First-principles data

G₀W₀@r2SCAN, with spin-orbit coupling where it matters, at 300 K predicts that In₂SiSe (space group I4̄2d, tetragonal) (start: r²SCAN, carriers: electrons) has a m*_DOS (electrons, G0W0) of 0.07 m0.

derived from AMSET without the carriers' screening of phonons (r2SCAN's bands fitted to HSE06's, with spin-orbit coupling), and from the phonons' Boltzmann equation (r2SCAN+rVV10) predicts that Y₃NTe₃ (space group P2₁/c, monoclinic) has a figure of merit zT at 600 K and optimal hole doping, with κl scaled from its 300 K value of 0.2.

AMSET without the carriers' screening of phonons (r2SCAN's bands fitted to HSE06's, with spin-orbit coupling) gives Ag3Ge2Si3P6 (space group I-43m) (temperature: 900, bands: hse06, carriers: electrons, doping: 19) an n-type Seebeck coefficient S (10¹⁹ cm⁻³, 900 K, AMSET) of -394 uV/K, a maximum n-type power factor at 900 K (AMSET) of 61.1 μW/(cm K²), an AMSET-calculated best-axis power factor (PF) at 900 K, maximized over electron concentration of 61.1 μW/(cm K²), a ratio of the maximum n-type power factor along the best axis to the worst-axis power factor at the same carrier concentration (AMSET, 900 K) of 1.0 and a maximum n-type thermoelectric figure of merit at 900 K for an assumed κL of 2.60.

GGA-PBEsol predicts that NaAgZn₄Sc₂O₈ (space group R3̄m, rhombohedral) has a compression modulus of 129 GPa.

G₀W₀@r2SCAN, with spin-orbit coupling where it matters, at 300 K predicts that TlSc₂PS₂ (space group P3̄m1, trigonal) (start: r²SCAN, carriers: electrons) has a m*_DOS (electrons, G0W0) of 0.82 m0.

HSE06 with spin-orbit coupling where it matters, at 300 K gives Li₆Mg₂SnSe₆ (space group R3̄, rhombohedral) (carriers: holes) a m*_DOS,h (HSE06) of 4.09 m0.

r2SCAN+rVV10 predicts that Nb₃TeIBr₃Cl₃ (space group P3m1, trigonal) has a net magnetic moment μ of 0.00 μB per atom.

r2SCAN, for the best-conducting or the mean polarisation predicts that Na₅As₃ (space group P4/mmm, tetragonal) has a lowest plasmon energy (best-conducting or mean polarization) of 3.24 eV.

HSE predicts that BiSnTe4 (space group P-3m1) has a calculated min. direct gap of 0.48 eV.

r²SCAN predicts that L12 ScGa₃ (space group Pm3̄m, cubic) has a compression modulus of 83 GPa.

r²SCAN gives Li₂Zr₇S₉ (space group P3̄1m, trigonal) a crystal density of 4.90 g/cm3, an energy above the convex hull of competing phases of 139 meV per atom, an E_coh per atom of 5.53 eV per atom and a N(EF) of 0.31 per eV per atom.

r²SCAN gives PaOs3B (space group Pm-3m) a calculated energy gap of 0.00 eV.